Computed values

Pt₄HgCu₅ (space group P4/mmm) | PET-OMat-S (machine-learned potential) | G_VRH 46.35 GPa | E_Hill 126.6 GPa | stiffness matrix element C11 236.0 GPa | stiffness matrix element C12 114.6 GPa | stiffness matrix element C13 138.9 GPa | stiffness matrix element C33 167.9 GPa
Ti2VMo2 (space group R-3m) | PET-OMAD-S (machine-learned potential) | G_VRH 35.82 GPa | E_Hill 100.3 GPa | stiffness matrix element C11 206.7 GPa | stiffness matrix element C12 150.6 GPa | stiffness matrix element C13 137.4 GPa | stiffness matrix element C33 233.1 GPa
AgIn₃As₂S₂ (space group P4̄m2) | vdW-DF-C09 | G_VRH 17.53 GPa | E_Hill 47.72 GPa | stiffness matrix element C11 90.65 GPa | stiffness matrix element C12 35.19 GPa | stiffness matrix element C13 49.10 GPa | stiffness matrix element C33 67.98 GPa
SbI₃ (space group C2/m) | rVV10 | G_VRH 7.46 GPa | E_Hill 19.17 GPa | Voigt-Reuss-Hill Poisson ratio ν_VRH 0.284